compound & space group & case & theory & remark & result \\
\hline
HfO2 & Pca21 & Mg on Hf's site next to interstitial H & HSE06 & the host may rearrange around Mg_Hf–H_i(+1) & total magnetization for charge state q = +1 0 Bohr magnetons \\
corundum (Al$_2$O$_3$) & - & interstitial oxygen next to interstitial oxygen & HSE06 & - & total magnetization for charge state q = +2 2 Bohr magnetons; total magnetization for charge state q = +1 1 Bohr magnetons; total magnetization for charge state q = 0 0 Bohr magnetons; total magnetization for charge state q = -2 0 Bohr magnetons \\
α-quartz SiO$_2$ & P3$_2$21 & hafnium dopant on a silicon site next to a magnesium dopant on a silicon site & HSE06 & the host may rearrange around Hf_Si–Mg_Si(0) & total magnetization for charge state q = 0 0 Bohr magnetons \\
monoclinic ZrO$_2$ & - & scandium dopant on a zirconium site next to interstitial hydrogen & HSE06 & - & total magnetization for charge state q = +1 1 Bohr magnetons; total magnetization for charge state q = 0 0 Bohr magnetons; total magnetization for charge state q = -2 0 Bohr magnetons \\
4H-SiC & P63mc & F on C's site next to a vacancy of Si & HSE06 & - & total magnetization for charge state q = +2 1 Bohr magnetons; total magnetization for charge state q = +1 2 Bohr magnetons; total magnetization for charge state q = 0 1 Bohr magnetons; total magnetization for charge state q = -1 0 Bohr magnetons; total magnetization for charge state q = -2 1 Bohr magnetons; total magnetization for charge state q = -3 0 Bohr magnetons \\
beta-Ga$_2$O$_3$ & C2/m & molybdenum dopant on a gallium site & HSE06 & - & total magnetization for charge state q = +3 0 Bohr magnetons; total magnetization for charge state q = +2 1 Bohr magnetons; total magnetization for charge state q = +1 2 Bohr magnetons; total magnetization for charge state q = 0 3 Bohr magnetons \\
hexagonal GaN & - & aluminum dopant on a gallium site next to a beryllium dopant on a gallium site & HSE06 & - & total magnetization for charge state q = 0 1 Bohr magnetons; total magnetization for charge state q = -1 0 Bohr magnetons \\
ordered Hf$_{0.5}$Zr$_{0.5}$O$_2$ & Pc & aluminum dopant on a zirconium site next to a strontium dopant on a hafnium site, an ordered alloy & HSE06 & the host may rearrange around Al_Zr–Sr_Hf(-1) & total magnetization for charge state q = -1 0 Bohr magnetons \\